With DFT-r2SCAN, we obtain for cubic Laves phase CaPt2 a spin polarisation of the current, negative for the minority spin of 0.00 %, a lowest plasma frequency of any direction of 4.85 eV, a highest plasma frequency of any direction of 4.85 eV, a resistivity times mean free path of 11.4 10⁻¹⁶ Ω m², a resistivity times mean free path, along the best axis of 11.4 10⁻¹⁶ Ω m² and a resistivity times mean free path, along the worst axis of 11.4 10⁻¹⁶ Ω m².
Calculations on Ba6Bi6O17 (#71) with DFT-r2SCAN yield a spin polarisation of the current, negative for the minority spin of 0.00 %, a lowest plasma frequency of any direction of 1.20 eV, a highest plasma frequency of any direction of 2.35 eV, a resistivity times mean free path of 74.9 10⁻¹⁶ Ω m², a resistivity times mean free path, along the best axis of 52.1 10⁻¹⁶ Ω m² and a resistivity times mean free path, along the worst axis of 123.7 10⁻¹⁶ Ω m².
With r2SCAN+rVV10, we obtain for Cs2BiHgI6 (#225) a spin polarisation of the current, negative for the minority spin of 0.00 %, a root-mean-square Fermi velocity of 7.04 10⁵ m/s, a lowest plasma frequency of any direction of 2.47 eV, a resistivity times mean free path of 58.6 10⁻¹⁶ Ω m², a resistivity times mean free path, along the best axis of 58.6 10⁻¹⁶ Ω m² and a resistivity times mean free path, along the worst axis of 58.6 10⁻¹⁶ Ω m².
Calculations on Mo2CoB2 (#71) with DFT-r2SCAN yield a spin polarisation of the current, negative for the minority spin of 0.00 %, a lowest plasma frequency of any direction of 3.67 eV, a highest plasma frequency of any direction of 4.68 eV, a resistivity times mean free path of 10.8 10⁻¹⁶ Ω m², a resistivity times mean free path, along the best axis of 9.0 10⁻¹⁶ Ω m² and a resistivity times mean free path, along the worst axis of 13.9 10⁻¹⁶ Ω m².
Calculations on ZnSe (Fm-3m) with DFT-r2SCAN yield a spin polarisation of the current, negative for the minority spin of 0.00 %, a lowest plasma frequency of any direction of 2.40 eV, a highest plasma frequency of any direction of 2.40 eV, a resistivity times mean free path of 43.2 10⁻¹⁶ Ω m², a resistivity times mean free path, along the best axis of 43.2 10⁻¹⁶ Ω m² and a resistivity times mean free path, along the worst axis of 43.2 10⁻¹⁶ Ω m².
With DFT-r2SCAN, we obtain for Zr3InH2 (#40) a spin polarisation of the current, negative for the minority spin of 35 %, a lowest plasma frequency of any direction of 3.05 eV, a highest plasma frequency of any direction of 3.32 eV, a resistivity times mean free path of 15.7 10⁻¹⁶ Ω m², a resistivity times mean free path, along the best axis of 15.2 10⁻¹⁶ Ω m² and a resistivity times mean free path, along the worst axis of 16.8 10⁻¹⁶ Ω m².
With DFT-r2SCAN, we obtain for TiAl3C3 (#194) a spin polarisation of the current, negative for the minority spin of 0.00 %, a lowest plasma frequency of any direction of 0.69 eV, a highest plasma frequency of any direction of 4.57 eV, a resistivity times mean free path of 19.3 10⁻¹⁶ Ω m², a resistivity times mean free path, along the best axis of 13.0 10⁻¹⁶ Ω m² and a resistivity times mean free path, along the worst axis of 545.8 10⁻¹⁶ Ω m².
Calculations on CaNbO3 (#62) with DFT-r2SCAN yield a spin polarisation of the current, negative for the minority spin of 0.00 %, a lowest plasma frequency of any direction of 3.88 eV, a highest plasma frequency of any direction of 4.23 eV, a resistivity times mean free path of 14.9 10⁻¹⁶ Ω m², a resistivity times mean free path, along the best axis of 13.6 10⁻¹⁶ Ω m² and a resistivity times mean free path, along the worst axis of 15.7 10⁻¹⁶ Ω m².
Calculations on MoB3 (#166) with DFT-r2SCAN yield a spin polarisation of the current, negative for the minority spin of 0.00 %, a lowest plasma frequency of any direction of 2.95 eV, a highest plasma frequency of any direction of 3.01 eV, a resistivity times mean free path of 31.4 10⁻¹⁶ Ω m², a resistivity times mean free path, along the best axis of 30.5 10⁻¹⁶ Ω m² and a resistivity times mean free path, along the worst axis of 33.3 10⁻¹⁶ Ω m².
With DFT-r2SCAN, we obtain for Li6Cd3Tl (#11) a spin polarisation of the current, negative for the minority spin of 0.00 %, a lowest plasma frequency of any direction of 4.31 eV, a highest plasma frequency of any direction of 5.68 eV, a resistivity times mean free path of 15.9 10⁻¹⁶ Ω m², a resistivity times mean free path, along the best axis of 12.8 10⁻¹⁶ Ω m² and a resistivity times mean free path, along the worst axis of 20.4 10⁻¹⁶ Ω m².
Calculations on Zr2B3 (Cmcm) with DFT-r2SCAN yield a spin polarisation of the current, negative for the minority spin of 0.00 %, a lowest plasma frequency of any direction of 3.41 eV, a highest plasma frequency of any direction of 5.00 eV, a resistivity times mean free path of 15.2 10⁻¹⁶ Ω m², a resistivity times mean free path, along the best axis of 9.9 10⁻¹⁶ Ω m² and a resistivity times mean free path, along the worst axis of 23.9 10⁻¹⁶ Ω m².
Calculations on Sc2AgHg (#225) with DFT-r2SCAN yield a spin polarisation of the current, negative for the minority spin of 0.00 %, a lowest plasma frequency of any direction of 4.57 eV, a highest plasma frequency of any direction of 4.57 eV, a resistivity times mean free path of 11.9 10⁻¹⁶ Ω m², a resistivity times mean free path, along the best axis of 11.9 10⁻¹⁶ Ω m² and a resistivity times mean free path, along the worst axis of 11.9 10⁻¹⁶ Ω m².
Calculations on Sc4SiN3 (#194) with DFT-r2SCAN yield a spin polarisation of the current, negative for the minority spin of 0.00 %, a lowest plasma frequency of any direction of 1.57 eV, a highest plasma frequency of any direction of 3.96 eV, a resistivity times mean free path of 28.5 10⁻¹⁶ Ω m², a resistivity times mean free path, along the best axis of 20.8 10⁻¹⁶ Ω m² and a resistivity times mean free path, along the worst axis of 108.1 10⁻¹⁶ Ω m².
With r2SCAN+rVV10, we obtain for BaPd2Bi (#59) a spin polarisation of the current, negative for the minority spin of 0.00 %, a root-mean-square Fermi velocity of 5.20 10⁵ m/s, a lowest plasma frequency of any direction of 1.73 eV, a resistivity times mean free path of 23.4 10⁻¹⁶ Ω m², a resistivity times mean free path, along the best axis of 13.6 10⁻¹⁶ Ω m² and a resistivity times mean free path, along the worst axis of 57.2 10⁻¹⁶ Ω m².
With DFT-r2SCAN, we obtain for Ba3As4O12 (Im-3m) a spin polarisation of the current, negative for the minority spin of 0.00 %, a lowest plasma frequency of any direction of 3.62 eV, a highest plasma frequency of any direction of 3.62 eV, a resistivity times mean free path of 36.1 10⁻¹⁶ Ω m², a resistivity times mean free path, along the best axis of 36.1 10⁻¹⁶ Ω m² and a resistivity times mean free path, along the worst axis of 36.1 10⁻¹⁶ Ω m².
With r2SCAN+rVV10, we obtain for Bi3InTe4 (#6) a spin polarisation of the current, negative for the minority spin of 0.00 %, a root-mean-square Fermi velocity of 3.10 10⁵ m/s, a lowest plasma frequency of any direction of 0.69 eV, a resistivity times mean free path of 164.8 10⁻¹⁶ Ω m², a resistivity times mean free path, along the best axis of 132.8 10⁻¹⁶ Ω m² and a resistivity times mean free path, along the worst axis of 300.8 10⁻¹⁶ Ω m².